DFT results

Hf3TiAs4 (space group P3m1), (11-20) surface, 3.7 Å film / DFT-PBEsol / average nearest-neighbour interatomic distance: 2.566 Å / slab thickness between the outermost nuclei: 2.630 Å / separation of the closest pair of atoms: 2.497 Å
IrBiSe (100) surface (space group P2_1/c), 12.7 Å thick layer / PET-MAD-S 1.6 (machine-learned potential) / surface formation energy: 1.0 J m-2